Simulation summary

Compound & System & Functional & Result \\
\hline
otherwise H-saturated Si(001)(2×1) containing SB steps without rebonding & reaction AsH3(g) → AsH2* + H* (dissociative adsorption) at two neighbouring atoms of a step's edge (bare Si and bare Si), 4.73 nm² surface cell & r2SCAN+rVV10 & As-Si distance at the transition state (a bond that the reaction forms) 2.39 Å; H-Si distance at the transition state (a bond that the reaction forms) 2.63 Å; As-H distance at the transition state (a bond that the reaction breaks) 1.53 Å; lower bound on the transition state's imaginary frequency 64 cm-1 \\
otherwise H-terminated Si(110) & reaction AsH3(g) → AsH2* + H* (dissociative adsorption; AsH2 goes to the Si atom and H to the Ge atom) at two bonded surface atoms (bare Si and bare Ge), 1.25 nm² surface cell & r2SCAN+rVV10 & As-Si distance at the transition state (a bond that the reaction forms) 2.38 Å; H-Ge distance at the transition state (a bond that the reaction forms) 2.05 Å; As-H distance at the transition state (a bond that the reaction breaks) 1.69 Å; lower bound on the transition state's imaginary frequency 835 cm-1 \\